r2SCAN-D4/SMD//B3LYP-D4 gives the oxidation of the Si–Ge bond in the SiGe cluster model SiF3-GeH3 by H2O2 in aqueous solution (3 further explicit waters, etchant at 1 mol/L, multistep oxidation) (remark: this method missed its lab check; the change with temperature is unreliable; ωB97M-V's barriers for Ge and SiGe are far above those from measured etch rates) a per-bond log10 TST rate (rate in s⁻¹) for 1 M etchant at T = 80 °C of 7.7.